DFT results

Calculations on In2LuAlSe4S2 (space group P1) with DFT (PBEsol) yield a cell volume per atom of 23.1 Å^3/atom.